a-In–Ga–Zn–O with cation ratio In:Ga:Zn = 1:2:1, O atom (bonded to 1 In, 1 Ga and 1 Zn; 2.52 Å from the defect) at an O vacancy holding one H (charge +1; as H on metal; the missing O was bonded to 1 In and 2 Ga; nearest metals Ga at 1.9 Å, In at 2.0 Å, Ga at 2.9 Å, In at 3.1 Å and Zn at 3.3 Å) by LAK on r²SCAN geometries (remark: such values missed their lab check; a learned potential made the glass; includes a lasting rearrangement of the glass) -> ¹⁷O quadrupole coupling constant (C_Q) 5.35 MHz
a-In–Ga–Zn–O with cation ratio In:Ga:Zn = 3:1:1, O atom (bonded to 2 In and 1 Zn at 1.94 to 2.14 Å), pristine, quenched model 1 by LAK on r²SCAN geometries (remark: such values missed their lab check; a learned potential made the glass) -> ¹⁷O quadrupole coupling constant (C_Q) -4.59 MHz
melt-quenched amorphous InGaZnO4 (quench rate 270 K/ps), O atom (bonded to 2 Ga and 1 Zn; 2.39 Å from the defect) at interstitial H (charge -1; as H on metal; nearest metals Ga at 1.8 Å, Zn at 1.8 Å, Zn at 2.0 Å, Ga at 2.7 Å and In at 3.5 Å) by HSE06 on r²SCAN geometries (remark: such values missed their lab check; a learned potential made the glass; usually not the lowest form at this charge) -> ¹⁷O quadrupole coupling constant (C_Q) 4.62 MHz
amorphous In-Zn oxide (In:Zn = 5:1), O atom (bonded to 4 In at 2.19 to 2.25 Å), defect-free, quenched sample 2 by HSE06 on r²SCAN geometries (remark: such values missed their lab check; a learned potential made the glass; the sign means little, as η is near 1) -> ¹⁷O quadrupole coupling constant (C_Q) -1.51 MHz